DFT results

Within r2SCAN, a He_{i} center in Zr3TiN4 (space group #166) is found to have an interstitial helium binding energy of -3.90 eV, an effective volume of one added helium atom of 7.6 Å^3 and a total magnetic moment of the cell with one extra He atom relative to the pristine cell of 0.00 Bohr magnetons. Within r2SCAN, the (110) face of TiCo2B4 (space group #71) (ISPIN = 1) is found to have a specific surface energy of 2.80 J/m². Within PBEsol, Sc4V23FeGe24 (space group C2) is found to have a cell volume per atom of 14.6 Å³/atom. Zr8O3N (space group C2/m) was studied in r2SCAN, where its elastic shear modulus equals 100 GPa and its elastic modulus equals 251 GPa. RhGeTe4 (space group C2/m) was studied in r2SCAN+rVV10, where its elastic shear modulus equals 23 GPa and its elastic modulus equals 61 GPa. Within r2SCAN, ErAgPb (space group #189) is found to have a formation energy from the elements of -0.45 eV atom⁻¹. Within r2SCAN+rVV10, Zn2GeSe4 (space group I-4) is found to have an elastic shear modulus of 28 GPa and an elastic modulus of 70 GPa. Within r2SCAN, Li5In4 (space group P-3m1) is found to have a computed VBM–CBM gap of 0.00 eV. A-site-ordered perovskite LaMn3Cr4O12 was studied in r2SCAN+U, where its ρ equals 5.75 g/cm³ and its energy above the lowest-energy combination of other phases equals -13 meV per atom. The (100) surface of BaNbO2N (space group P4/mmm) was studied in r2SCAN+rVV10 (remark: perhaps lowered by a distortion), where its specific surface energy equals 1.35 J/m². Within r2SCAN, CoTh3Te2 (space group #12) is found to have a net spin moment of 0.00 Bohr magnetons per atom. Within HSE06, SrCeO3 (space group Pnma) is found to have a computed minimum vertical gap between the valence and conduction bands of 4.22 eV.